Simulation summary

* orthorhombic PmBr₂Cl (Cmcm): r2SCAN+rVV10 shifted to the HSE06 gap long-wavelength index of refraction 2.01, clamped-ion dielectric permittivity ε(∞) 4.03, real part of the complex refractive index at 589 nm 2.06, birefringence in the long-wavelength limit 0.100, optical anisotropy Δn (589 nm) 0.113, V-number 28
* ThRu4Sb12 (Im-3): r2SCAN enthalpy of formation -0.38 eV/atom
* tetragonal MnGaGe (I4/mmm): r2SCAN mean interband ε″ (800–2500 nm) 21
* Y2Au4Zn5 (Fmmm): r2SCAN unscreened Drude plasma energy 2.82 eV, lowest of the three principal unscreened plasma energies 2.33 eV, energy of the lowest plasmon mode 11.34 eV, plasmonic figure of merit −ε′/ε″ at 633 nm 0.52, fraction of incident sunlight absorbed by an opaque specimen 37 %, T_vis of a 10 nm film 26 %